Simulation summary

| Crystal | Space group | Functional | N(EF) with SOC [per eV per atom] |
|---|---|---|---|
| MgSbSn | Cm, #8 | r2SCAN+rVV10 | 0.03 |